DFT results

C3N5Ta3W5 [Pm, #6], neutral missing N atom (site 1 of 5), 32 atoms per supercell, pure elements as reference by r2SCAN => E_form 1.49 eV
MgPd5Zn2 [I4/mmm], neutral Mg vacancy, 32-atom cell, from the pure elements by r2SCAN => E_form 3.28 eV
BiCu2Pd9 [P4/mmm, #123], neutral missing Pd atom (site 3 of 4), 24 atoms per supercell, pure elements as reference by PET-OMAD-S (machine-learned potential) => E_form 1.39 eV
AuGeNa [Imm2, #44], neutral missing Ge atom, 24 atoms per supercell, pure elements as reference by PBEsol => E_form 1.48 eV
PtS6SnTi [Cm, #8], neutral Pt interstitial, 27 atoms per supercell, pure elements as reference by r2SCAN (remark: doubtful: it includes the strain energy of another functional's geometry) => E_form 1.11 eV
C2GeSi2Sn [P1, #1], neutral missing C atom (site 1 of 3), 24 atoms per supercell, pure elements as reference by HSE06 (remark: doubtful: it includes the strain energy of another functional's geometry) => E_form -0.99 eV
In5GaN6 [P2], neutral N vacancy (next to 4 In), 24-atom cell, from the pure elements by PBEsol (remark: doubtful: it relaxed to a cell whose proportions differ from the given one's by over 8%) => E_form 1.50 eV
KAsS3 [P21], neutral S-on-As antisite, 30-atom cell, from the pure elements by PBEsol => E_form 1.11 eV
CoNaO6WY [P21, #4], neutral missing Y atom, 40 atoms per supercell, pure elements as reference by r²SCAN+rVV10 (remark: doubtful: it includes the strain energy of another functional's geometry) => E_form 10.44 eV
GaSb2Ti5 [I4/mcm, #140], neutral Ga antisite on the Ti site (6-fold site), 32 atoms per supercell, pure elements as reference by HSE06 (remark: doubtful: it includes the strain energy of another functional's geometry) => E_form 1.41 eV
BaSr15 [P4/mmm, #123], neutral missing Sr atom (site 3 of 7), 32-atom host supercell, Sr-rich regime by SG4 (remark: doubtful: it includes the strain energy of another functional's geometry) => E_form 1.15 eV
In6NPSb4 [Pmm2, #25], neutral missing In atom (next to 2 N), 24 atoms per supercell, pure elements as reference by r2SCAN => E_form 2.37 eV